Calculated properties

compound, space group, system, functional, mean density of states in a window of roughly ±0.4 eV centred on E_F [states/eV per atom]
Hf₄AlN₃, "P6₃/mmc, hexagonal", +1.5% biaxial strain in the (0001) plane, r2SCAN, 0.236